Calculated properties

r²SCAN gives the magnesium hafnium bismuth oxide Mg₂HfBiO₆ in R3, No. 146 a volume of 12 Å³ per atom.
PBEsol gives TeSe₃O in P1, No. 1 ((001) in-plane biaxial strain of -1.5%) a computed band gap of 1.0 eV.